crystal	space group	method	wavelength (dip in reflectance) [nm]	reflectance (dip in reflectance) [%]
Ba2CaPd2	Immm	r²SCAN	480	41